Simulation summary

We ran DFT-r2SCAN on tetragonal TaNb$_2$Mo (I4/mmm) and found that its formation energy is -0.08 eV/atom.
When tetragonal YCo$_4$Si$_2$ (P4$_2$/mnm) is calculated with DFT-r2SCAN, the formation energy is -0.42 eV/atom.
When cubic Rb$_4$SrU$_3$S$_{12}$ (Im$\bar{3}$m) is calculated with r2SCAN+rVV10, the formation energy is -1.53 eV/atom.
When VO2F (P212121) is calculated with DFT-r2SCAN, the formation energy is -2.60 eV/atom.
When orthorhombic Ba$_2$Zn$_2$In (Immm) is calculated with DFT-r2SCAN, the formation energy is -0.33 eV/atom.
When rhombohedral Zr$_2$CrZn$_{16}$ (R3m) is calculated with DFT-r2SCAN, the formation energy is -0.16 eV/atom.
When monoclinic Fe$_2$Pd$_5$Pt$_4$ (P2/m) is calculated with DFT-r2SCAN, the formation energy is -0.11 eV/atom.
We ran r2SCAN+rVV10 on KAgMgBr4 (P21/m) and found that its formation energy is -1.36 eV/atom.
When orthorhombic Ba$_6$InSi$_2$ (Immm) is calculated with DFT-r2SCAN, the formation energy is -0.40 eV/atom.
We ran r2SCAN+rVV10 on monoclinic IrTeI (P2$_1$/m) and found that its formation energy is -0.22 eV/atom.
We ran DFT-r2SCAN on tetragonal ordered Mg$_{0.5}$Zn$_{0.5}$Ag$_3$ (P4/mmm) and found that its formation energy is -0.07 eV/atom.
We ran DFT-r2SCAN on hexagonal Ti$_2$RuGa$_3$ (P6$_3$/mmc) and found that its formation energy is -0.50 eV/atom.
We ran DFT-r2SCAN on orthorhombic SrMgAgZn$_2$ (Imm2) and found that its formation energy is -0.20 eV/atom.
When tetragonal U$_2$Ni$_2$Sn (P4/mbm) is calculated with DFT-r2SCAN, the formation energy is -0.27 eV/atom.
When tetragonal Ag$_9$In$_2$Ga (P4/mmm) is calculated with DFT-r2SCAN, the formation energy is -0.02 eV/atom.
When rhombohedral Nb$_3$Mn$_2$Co$_7$ (R$\bar{3}$m) is calculated with DFT-r2SCAN, the formation energy is -0.01 eV/atom.
When RbK2UCl6 (R3) is calculated with r2SCAN+U, the formation energy is -2.25 eV/atom.
We ran DFT-r2SCAN on trigonal SrPdCr$_2$O$_8$ (P$\bar{3}$) and found that its formation energy is -1.88 eV/atom.
We ran DFT-r2SCAN on rhombohedral Sc$_3$S$_2$ (R$\bar{3}$c) and found that its formation energy is -1.60 eV/atom.
We ran DFT-r2SCAN on monoclinic Ta$_5$Se$_8$ (C2/m) and found that its formation energy is -0.86 eV/atom.
We ran r2SCAN+rVV10 on the potassium thallium praseodymium iodide KTl₂PrI₆ (R3) and found that its formation energy is -1.25 eV/atom.
We ran DFT-r2SCAN on orthorhombic La$_2$GaSi$_3$ (Pmm2) and found that its formation energy is -0.73 eV/atom.
When SrMg2AuGe (I4mm) is calculated with DFT-r2SCAN, the formation energy is -0.62 eV/atom.
When L12 Pd$_3$Pt is calculated with DFT-r2SCAN, the formation energy is -0.02 eV/atom.